Simulation summary

Sb2O3 [Fdd2, No. 43], constrained to the Au2O3 lattice by PBE+D4 → directional harmonic mean hole mass ⟨1/mh*⟩⁻¹ 0.385 m0
2H-MoTe2 [P63/mmc, No. 194], at 1.5 GPa by LDA (VWN) → directional harmonic mean hole mass ⟨1/mh*⟩⁻¹ 1.444 m0
CaMnF4 [I4/mcm, No. 140] by DFT (PBE) (remark: doubtful) → directional harmonic mean hole mass ⟨1/mh*⟩⁻¹ 5.023 m0
InGaSeTe [R3m, No. 160] by PBE+D3(BJ) → directional harmonic mean hole mass ⟨1/mh*⟩⁻¹ 0.123 m0, VRH shear modulus G 16.58 GPa, VRH-averaged elastic modulus E 41.37 GPa, elastic stiffness constant C11 69.41 GPa, elastic stiffness constant C12 19.37 GPa
cubic perovskite RbMnF3 by LAK (remark: doubtful) → directional harmonic mean hole mass ⟨1/mh*⟩⁻¹ 3.949 m0
InGa3Se3S [P3m1, No. 156], at 1 GPa by PBE+D3 → directional harmonic mean hole mass ⟨1/mh*⟩⁻¹ 0.220 m0
Sc3GaO6 [R3], -3% biaxial strain in the (11-20) plane by DFT (PBEsol) (remark: doubtful) → directional harmonic mean hole mass ⟨1/mh*⟩⁻¹ 1.272 m0
LaBiGa2O6 [I-42m] by DFT (PBEsol) → directional harmonic mean hole mass ⟨1/mh*⟩⁻¹ 1.415 m0
TiGeO4 [F-43m], on the lattice of SiGeO4 by DFT (PBE) (remark: doubtful) → directional harmonic mean hole mass ⟨1/mh*⟩⁻¹ 2.274 m0
Al2S3 [Cc, No. 9] by PBE+D3(BJ) → directional harmonic mean hole mass ⟨1/mh*⟩⁻¹ 1.439 m0
BaPbF4 [P4/nmm, No. 129] by LAK (remark: doubtful) → directional harmonic mean hole mass ⟨1/mh*⟩⁻¹ 5.319 m0
Sr2ZrTiO6 [Fm-3m, No. 225] by r2SCAN meta-GGA (remark: doubtful) → directional harmonic mean hole mass ⟨1/mh*⟩⁻¹ 1.228 m0
ZrSi4C5 [I-4] by GLLB-SC (remark: doubtful) → directional harmonic mean hole mass ⟨1/mh*⟩⁻¹ 1.267 m0
In2GaAlN4 [Cm, No. 8] by r2SCAN+D3(BJ) → directional harmonic mean hole mass ⟨1/mh*⟩⁻¹ 0.325 m0
Mg2SeTe [R3m, No. 160] by rev-vdW-DF2 → directional harmonic mean hole mass ⟨1/mh*⟩⁻¹ 0.441 m0
zinc-blende InP [F-43m], -1.2% biaxial strain in the (001) plane by DFT-LDA → directional harmonic mean hole mass ⟨1/mh*⟩⁻¹ 0.088 m0 [expt.: unstrained InP (sphalerite, F-43m): hole mass 0.4 m_e]
β-NaS, biaxially strained by +1% in the (0001) plane by r2SCAN meta-GGA (remark: doubtful) → directional harmonic mean hole mass ⟨1/mh*⟩⁻¹ 1.036 m0
monoclinic ZrO2, under biaxial strain of -4.5% in the (001) plane, other dimensions fixed by DFT (PBEsol) (remark: doubtful) → directional harmonic mean hole mass ⟨1/mh*⟩⁻¹ 1.903 m0
BaHI [P4/nmm, No. 129], +2.25% shear deformation between [100] and [001] by DFT-LDA → directional harmonic mean hole mass ⟨1/mh*⟩⁻¹ 0.648 m0, strain energy per atom 0.862 meV per atom, stress in shear 0.469 GPa
CdMnSe2 [Pm, No. 6] by DFT (PBEsol) (remark: doubtful) → directional harmonic mean hole mass ⟨1/mh*⟩⁻¹ 0.395 m0
YLuTa2O8 [C2], +2.4% biaxial strain in the (001) plane by mBJ → directional harmonic mean hole mass ⟨1/mh*⟩⁻¹ 2.323 m0
As4Se4BrClI2, freestanding sheet by DFT (PBEsol) → directional harmonic mean hole mass ⟨1/mh*⟩⁻¹ 0.969 m0
KNa2SbCl6 [P4/m, No. 83] by PBE+D3(BJ) → directional harmonic mean hole mass ⟨1/mh*⟩⁻¹ 0.488 m0
RbNaPb2Cl6 [P4/mmm, No. 123], at 3 GPa by DFT-LDA → directional harmonic mean hole mass ⟨1/mh*⟩⁻¹ 0.135 m0
AlBN2 [Pmm2, No. 25] by rev-vdW-DF2 → directional harmonic mean hole mass ⟨1/mh*⟩⁻¹ 1.625 m0
HfGeO4 [C2/m, No. 12] by r2SCAN meta-GGA → directional harmonic mean hole mass ⟨1/mh*⟩⁻¹ 2.322 m0
Hf2Zr3O10 [R-3m, No. 166], under biaxial strain of +3% in the (0001) plane, other dimensions fixed by DFT (PBEsol) → directional harmonic mean hole mass ⟨1/mh*⟩⁻¹ 0.714 m0, strain energy per atom 30.65 meV per atom, average in-plane stress (σxx + σyy)/2 (tensile > 0) 14.68 GPa
YLuSi2O7 [C2/m, No. 12], biaxially strained by -1.5% in the (100) plane by r2SCAN meta-GGA → directional harmonic mean hole mass ⟨1/mh*⟩⁻¹ 2.895 m0, strain energy per atom 4.431 meV per atom, average in-plane stress (σxx + σyy)/2 (tensile > 0) -3.430 GPa
Sr2HfSnO6 [C2/m, No. 12], at 4.5 GPa by optB88-vdW (remark: doubtful) → directional harmonic mean hole mass ⟨1/mh*⟩⁻¹ 2.208 m0
rhombohedral BiAlO3 [R3c, No. 161], biaxially strained by -2.25% in the (0001) plane by DFT-LDA → directional harmonic mean hole mass ⟨1/mh*⟩⁻¹ 1.980 m0
AuInO3 [C2/c], -3% biaxial strain in the (010) plane by DFT (PBEsol) (remark: doubtful) → directional harmonic mean hole mass ⟨1/mh*⟩⁻¹ 1.113 m0
BeZnSeTe [P3m1], +1.5% biaxial strain in the (0001) plane by DFT (PBEsol) → directional harmonic mean hole mass ⟨1/mh*⟩⁻¹ 0.293 m0, strain energy per atom 3.372 meV per atom, average in-plane stress (σxx + σyy)/2 (tensile > 0) 1.759 GPa